{"compound": "TlPbRuCl6", "space_group": "P-31c", "method": "r2SCAN+rVV10", "nearest neighbours (Ru–Cl) [Å]": 2.37, "nearest neighbours (Pb–Cl) [Å]": 2.89, "nearest neighbours (Tl–Cl) [Å]": 3.11}
{"compound": "Y4Si3S12", "space_group": "R3c", "method": "DFT (r2SCAN)", "electrons per atom (filled shells, Y 4d)": 1.7, "electrons per atom (filled shells, Si 3p)": 2.2, "electrons per atom (filled shells, S 3p)": 4.7, "band centre from the valence band top (filled shells, S 3p) [eV]": -2.41}
{"compound": "CdK2Br4", "space_group": "P21", "method": "r2SCAN+rVV10", "energy above hull [meV/atom]": 39, "cohesive energy [eV/atom]": 2.86, "density [g/cm³]": 3.56}
{"compound": "SnFr2As2S6", "space_group": "P-3m1", "method": "r2SCAN+rVV10 shifted to the HSE06 gap", "calculated onset above band gap [eV]": 0.83, "onset of direct absorption at 10 per μm [eV]": 3.20, "direct absorption at 589 nm [per μm]": 3.7, "efficiency of an ideal solar cell 0.5 μm thick by direct absorption [%]": 12.1}